Crystal, Symmetry, Theory, Mean separation ⟨d⟩ between tantalum and its 14 closest neighbors [Å], Mean separation ⟨d⟩ between niobium and its 14 closest neighbors [Å]
Nb2 Pt1 Ta2, Cm, r2SCAN, 3.015, 3.016
Ta3NbAu, Cm, r2SCAN, 3.043, 3.043